crystal  symmetry  case  functional  remark  result
ordered Hf₀.₅Zr₀.₅NbN₂ (112̄0) surface  P3m1, #156  d_slab = 4.6 Å  r2SCAN+D3(BJ)-ATM  -  electron work function 3.88 eV
ordered Y₄In₁.₅Ga₀.₅O  Pm, #6  -  DFT (PBEsol)  -  formation enthalpy -1.21 eV/atom
UScCsSe₅  Cmcm, #63  -  DFT (PBEsol)  -  unit-cell parameter a 3.930 Å; lattice parameter b 21.18 Å; lattice parameter c 10.63 Å
BiInSb2Se6  Cm  -  SCAN+rVV10  doubtful: it includes the strain energy of another functional's geometry  formation enthalpy -0.34 eV/atom